Computed values

At the B3LYP-D4/C-PCM with no outer waters level, aqueous [Ta(H3SiO4)(OH)4(H2O)] (distorted octahedral, singlet, ligand bound by 1 O, protonated at O ×3; ligand, in any protonation state: silicate) shows a r(Ta–O_lig) of 1.986 Å, a minimum Ta–OH bond distance of 1.916 Å, a longest Ta–OH bond length of 2.000 Å and a Ta–OH₂ distance of 2.329 Å. According to B3LYP-D4/C-PCM with no outer waters, the aqueous [Ta(O₂)(OH)₄(H₂O)]⁻ ion (distorted pentagonal bipyramidal, singlet, ligand bound by 2 O; ligand, in any protonation state: peroxide) has a r(Ta–O_lig) of 2.013 Å, a minimum Ta–OH bond distance of 2.001 Å, a longest Ta–OH bond length of 2.038 Å and a Ta–OH₂ distance of 2.335 Å.